Calculated properties

VN (space group P-6m2), In migration by the vacancy mechanism, on V's site, paired with a vacancy of V
functional: RPBE on r2SCAN geometries
remark: not checked against measurements; a structure wasn't relaxed in its final electronic state
vacancy–solute binding energy, positive for attraction: 0.69 eV

(111)-oriented germanium in which every top surface atom carries one Br atom, etch step Br2(g) → Br (on a further Br) + Br (on the site's neighbour Br and a further Br), with none of the surface's bonds parted (the first reaction of Br2 near the Ge-Ge back bond of (*Ge)3GeBr), 1.25 nm² cell
functional: r2SCAN+rVV10
μ<sub>⊥</sub>(TS) − μ<sub>⊥</sub>(initial surface) per cell, positive toward the vacuum: -0.73 e Å
Hirshfeld (stockholder) charge of the reacting germanium atom in the activated complex: 0.09 e
dipole change Δμ per cell along the outward surface normal (adsorbed-product state minus starting surface): -0.51 e Å

4H-silicon carbide, Ti<sub>Si</sub>–F<sub>C</sub> complex, 4H polytype, charge 0, spin 1/2, on the hexagonal site of Si and the quasi-cubic site of C, about Cs symmetry
functional: DD-PBE0 on HSE06 geometries
total spin-up minus spin-down population of the C atoms: 0.15 electrons
total spin-up minus spin-down population of the F atoms: 0.06 electrons
total spin-up minus spin-down population of the Si atoms: 0.28 electrons
total spin-up minus spin-down population of the Ti atoms: 0.51 electrons

bare monoclinic ZrO2(-111), surface Zr atom (bonded to 6 O, and to Se of the adsorbate; 0.8 Å below the adsorbate-free surface's top heavy atom; one of 2 alike) beside reacted H2Se (split into HSe (on Zr) and H (on O)), coverage 0.75 per nm²
functional: r2SCAN+rVV10
remark: other products may be lower
minimum Zr–O bond length: 1.98 Å
longest Zr–O bond length: 2.30 Å
distance from surface Zr to the bonded Se atom of the adsorbate: 2.99 Å

baddeleyite-type hafnium oxide, Sc<sub>Hf</sub>–Lu<sub>Hf</sub> complex, charge -1, spin 1/2, about C1 symmetry, nucleus: Hf with 7 O at 2.04 to 2.23 Å, 2.2 Å from the atom with the most spin
functional: PBEsol on HSE06 geometries
remark: this charge is never the stable one; the isotropic part lacks core polarization
isotropic hyperfine coupling constant of ¹⁷⁷Hf: -12.7 MHz
¹⁷⁷Hf dipolar HFC A<sub>dip</sub> (A∥ = A<sub>iso</sub> + 2A_dip): -0.38 MHz

cubic niobium (Nb) (space group Im-3m), in shear on (112) along [11-1], other stresses relaxed
functional: r2SCAN
initial shear modulus: 24.2 GPa

cubic beryllium telluride (BeTe) (space group F-43m), (111) slab, 19.6 Å slab, relaxed in the 1×1 cell, cut between atomic planes 2.45 Å apart, with Be outermost on one side and Te on the other, on the side cut with Be outermost, for the Te atom 0.40 Å below the outermost atom
functional: r2SCAN
remark: may depend on the slab's thickness
vertical shift from the bulk lattice site (positive towards the vacuum): 0.10 Å
lateral atomic relaxation from the bulk-truncated position: 0.00 Å
q<sub>Bader</sub>: -1.68 e
d<sub>min</sub>(Te-Be): 2.346 Å
local magnetic moment: 0.03 μ_B

SiH<sub>4</sub>* dissociation to SiH<sub>3</sub>* + H* over Si-precovered, Si-terminated tetragonal WSi<sub>2</sub>(112) (7.2 adatoms/nm²), 1.24 nm² cell
functional: optB88-vdW//rev-vdW-DF2
remark: not checked against measurements; the surface itself rearranges; an adsorbed state may be short-lived
reaction energy at infinite separation of the adsorbed species: -0.73 eV

bare (0001)-oriented titanium surface, ordered monolayer of the thiol C6H6S (R-SH → RS* + ½ H2, R = phenyl), 4.49 molecules per nm², 2 per cell
functional: BEEF-vdW on rev-vdW-DF2 geometries
remark: not checked against measurements; r2SCAN+rVV10's magnetism here may be an artefact; a ring has leant over, and binds through its carbons; without spin, though the layer may be magnetic
SAM formation energy per molecule vs the unfunctionalized surface and gas-phase precursor (negative if exothermic): -2.85 eV

rutile SnO2 (space group P42/mnm), Nb on Sn's site next to Zn on Sn's site, charge +1, spin 1, about C1 symmetry, nucleus: Zn with 4 O at 1.93 to 2.22 Å, part of the defect, 2.32 Å from the atom with the most spin
functional: HSE06
remark: the isotropic part lacks core polarization
principal component of A(⁶⁷Zn) with the smallest absolute value: -6.16 MHz
zinc-67 hyperfine interaction along the principal axis of intermediate coupling strength: -7.05 MHz
zinc-67 hyperfine interaction along the principal axis of strongest coupling: -7.42 MHz

Si monomer on Mo(100)
functional: transition-state theory on r2SCAN+rVV10 with PBEsol's prefactor
remark: this method missed its lab check on barriers; the slab's magnetism may be an artefact
single-path hopping rate in the second most favourable direction at 25 °C: 2.2e-21 s⁻¹
single-path hopping rate in the second most favourable direction at 100 °C: 1.3e-14 s⁻¹
single-path hopping rate in the second most favourable direction at 250 °C: 6.4e-07 s⁻¹
single-path hopping rate in the second most favourable direction at 400 °C: 0.012 s⁻¹

HfSiO4 (space group I41/amd), Bi on Hf's site, charge 0, spin 1/2, about D2d symmetry, nucleus: Si with 4 O at 1.62 to 1.63 Å, 3.03 Å from the atom with the most spin, mean of 2 alike
functional: HSE06
remark: the isotropic part lacks core polarization
²⁹Si A-tensor principal component of least magnitude: 4.18 MHz
²⁹Si hyperfine parameter A<sub>2</sub> (principal values ordered by magnitude): 5.72 MHz
largest-magnitude principal value of the ²⁹Si hyperfine tensor: 5.89 MHz

AsGaIn≡As• centre near the interface of Al<sub>2</sub>O<sub>3</sub> on As-terminated In<sub>0.5</sub>Ga<sub>0.5</sub>As(001), 1.4 Å into the In0.5Ga0.5As from interface 2, the lower As-terminated (001) face of In0.5Ga0.5As against Al2O3, total charge 0, reaction: As• + H2 → As-H + H
functional: HISS
remark: one path at one site in one model; the dangling bond's spin starts on another atom; not checked against measurements
asymptotic reaction energy (separated reactants to separated products): 1.47 eV

gas-phase conversion of TaBr<sub>5</sub> to Ta(PH<sub>2</sub>)Br<sub>4</sub> via protonolysis by PH<sub>3</sub> with release of HBr
functional: r2SCAN-D4//ωB97X-D3(BJ)
remark: the same calculation in ωB97M-V missed its lab check on activation energies
activation enthalpy at 298 K relative to the separated reactants on the singlet surface: 79.3 kJ/mol

O_i point defect near the interface of a-La<sub>2</sub>O<sub>3</sub> on a-SiO<sub>2</sub>, 3.3 Å into the amorphous La2O3 from interface 1, bonded to 3 La + 1 O at charge 0, bonded to 4 La at charge -2
functional: r2SCAN
remark: one site in one model; the defect moves or rebonds away from this site; not converged with the cell's size; the same calculation in HSE06 missed its lab check
effective U for charge state -1: -0.82 eV

hydroxylated α-cristobalite SiO<sub>2</sub>(101) (single silanols, 4.9 OH/nm²), band of the bend of CH bonded to two C and O (mixed with the umbrella of CH3 bonded to C; 2 modes per cell) at the reacting site after the step O-SiMe3* + AlMe2(OiPr) → O-AlMe(OiPr)* + SiMe4 (earlier: SiMe3(NMe2) binds at O-H and loses NMe2 as HNMe2), 1.6 nm² cell
functional: PBEsol
remark: not checked against measurements; the product may have lower forms; rough, from few k-points
in-plane infrared intensity I<sub>x</sub> + I<sub>y</sub> per cell: 10 km/mol

gaseous SnMe2(OH)2, name: dihydroxodimethyltin
functional: G0W0@ωB97X-D3(BJ)//ωB97X-D3(BJ)
remark: not checked against measurements
binding energy of occupied level 2, counted from the highest, with levels of like energy grouped: 11.1 eV
binding energy of occupied level 3, counted from the highest, with levels of like energy grouped: 12.1 eV
binding energy of occupied level 4, counted from the highest, with levels of like energy grouped: 13.9 eV
binding energy of occupied level 5, counted from the highest, with levels of like energy grouped: 14.5 eV
binding energy of occupied level 6, counted from the highest, with levels of like energy grouped: 14.7 eV
binding energy of occupied level 7, counted from the highest, with levels of like energy grouped: 16.1 eV

hydrogen atom adsorbed on Al/Ni-terminated NiAl (110) at a CH<sub>3</sub> precoverage of 7.5 per nm², 0.94 nm² cell
functional: optB88-vdW//rev-vdW-DF2
remark: the same calculation in rev-vdW-DF2 missed its lab check on clean surfaces; the layer rearranges into a lower form than its reference
ΔE<sub>f</sub> (vs. H<sub>2</sub>(g)): -0.29 eV
weakening of adsorption relative to the clean surface (positive if weaker): -0.04 eV

zinc-blende GaSb (space group F-43m), Si on Sb's site next to Te on Sb's site, charge 0, Cs symmetry, local vibrational mode: the 2nd highest of 3
functional: HSE06 at r2SCAN's lattice
harmonic vibrational frequency (64-site supercell, single k-point): 369 cm-1

cubic CuZn (space group Pm-3m), in shear on (112) along [-1-11], other stresses relaxed
functional: RPBE
remark: the same calculation in r2SCAN missed its lab check; so low a stress is rough, and there may be a later peak; the crystal gives way abruptly
ideal shear strength (ISS) taken as the first peak in true stress: 0.34 GPa

gas-phase ligand exchange between In(CH<sub>3</sub>)<sub>3</sub> and SnCl<sub>4</sub> to form In(CH<sub>3</sub>)<sub>2</sub>Cl and Sn(CH<sub>3</sub>)Cl<sub>3</sub>
functional: r2SCAN-D4//ωB97X-D3(BJ)
remark: not checked against measurements
activation enthalpy at 298 K relative to the separated reactants on the singlet surface: 3.0 kJ/mol

O vacancy near the a-Al<sub>2</sub>O<sub>3</sub>/ZnO(11-20) interface, 2.3 Å into the amorphous Al2O3 from interface 2, at a site bonded to 3 Al
functional: HSE06
remark: one site in one model; a nearby site is lower; a lower state of another sort isn't counted; not converged with the cell's size; a lower structure may be missing; this method missed its lab check
energy of the +2/+1 transition level relative to the valence-band edge of ZnO: 1.84 eV
CTL (+2/+1) depth below the ZnO CBM: 0.68 eV
+2/+1 trap level above the valence band edge of amorphous Al<sub>2</sub>O<sub>3</sub>: 2.30 eV
thermodynamic transition level (+2/+1), energy below the conduction band minimum of amorphous Al<sub>2</sub>O<sub>3</sub>: 3.14 eV

reaction Ti(NH2)Cp2* + H* → Ti(NH2)(Cp)* + CpH* on N/Ti-terminated TiN(100)
functional: RPBE//rev-vdW-DF2
remark: this method puts whole depositions too far uphill
reaction energy at infinite separation of the adsorbed species: -0.11 eV

β-silicon nitride, Ti<sub>Si</sub>–C<sub>Si</sub> complex, charge -3, spin 1/2, about C1 symmetry, nucleus: N with 1 C at 1.43 Å, 1 Si at 1.70 Å and 1 Ti at 1.91 Å, 1.91 Å from the atom with the most spin
functional: r2SCAN on HSE06 geometries
¹⁴N quadrupole coupling constant e²qQ/h: 2.73 MHz
N↑ − N↓ in the atom's Voronoi cell: -0.012 electrons